Calculated properties

Mn2B (I4/mcm, tetragonal), -1.5% uniaxial deformation along [100] / BEEF-vdW / electronic density of states near the Fermi level (within about 0.2 eV) 0.922 states/eV per atom / ΔE vs. the undeformed cell 2.573 meV atom⁻¹ / uniaxial stress (+ tensile, − compressive) -6.224 GPa
CoIr2Fe (Pmmn, orthorhombic) / vdW-DF-cx / total magnetic moment per atom 0.55 μ_B/atom
CrCdF6 (R-3, rhombohedral) / r²SCAN+rVV10 / total magnetic moment per atom 0.25 μ_B/atom
Hg2Cu4SiGeS8 (Amm2, orthorhombic) / HSE / calculated band gap 1.38 eV
Ti5VAg8 (Cmmm), -1.2% biaxial strain in the (001) plane / GGA-PBEsol (remark: not the ground state) / cell volume per atom 16.0 Å³ per atom
RhBaSO6 (P312, trigonal) / MACE-MPA-0 (machine-learned potential) / elastic constant C44 30.84 GPa / Poisson's ratio (Voigt–Reuss–Hill average) 0.321 / longitudinal wave velocity of the polycrystalline aggregate 5.729 km/s / polycrystalline transverse sound velocity 2.943 km/s / elastic Debye temperature θD 408.4 K
Ca4Mn4P4CN3 (I4mm) / SevenNet-l3i5 (machine-learned potential) / bulk modulus B 94 GPa
In4Au9 (P-43m, cubic) / AM05 / electronic density of states near the Fermi level (within about 0.4 eV) 0.222 states/eV per atom
HgCu2Sr2O2Se2 (I4/mmm, tetragonal) / LDA (remark: without LO-TO splitting) / highest phonon wavenumber at q = 0 (without LO–TO splitting) 639 1/cm
Nb2VAlO8 (Cm, monoclinic), ↑↓↑↓ spin stacking of (010) planes / r²SCAN / max. atomic spin moment ms 1.768 Bohr magnetons / energy relative to the ferromagnetically initialized configuration 1.08 meV per V atom
V2CuS6 (C2/m, monoclinic) / rev-vdW-DF2 / average of the 6 shortest interatomic distances from the Cu site 2.440 Å
Zn2MgF6 (P-31m, trigonal) / r²SCAN / electron effective mass m* 0.50 m_e
Ga3Ir2Fe (P4/mmm, tetragonal), same cell size and shape as FeCo2Ga3 / GGA-PBEsol / elastic constant C33 599.8 GPa / elastic constant C44 182.0 GPa / Poisson's ratio (Voigt–Reuss–Hill average) 0.320 / longitudinal wave velocity of the polycrystalline aggregate 6.329 km/s / polycrystalline transverse sound velocity 3.256 km/s / elastic Debye temperature θD 481.3 K
Nb2V2S5Se3 (P3m1), at 3 GPa / rev-vdW-DF2 / total magnetic moment per atom 0.09 μ_B/atom
Ni3Co5 (I-4m2, tetragonal) / MACE-MPA-0 (machine-learned potential) / frequency of the lowest Γ-point optical mode (negative values denote imaginary frequencies) 151.3 1/cm
CoIr2Nb (Ama2, orthorhombic) / PET-OMat-S (machine-learned potential) / formation enthalpy -0.45 eV/atom